Computed values

crystal, case, method, remark, "closest-neighbor bond length of the La atom, to Mo [Å]", net Bader charge of the La atom [e]
La on Mo's site in a stack of amorphous Al2O3 between Mo(110) electrodes, "0.8 Å from the electrode's outer plane at interface 1, at a site bonded to 3 Al + 10 Mo, 8.9×10¹³ per cm²", r2SCAN, one site in one model, 2.77, 0.90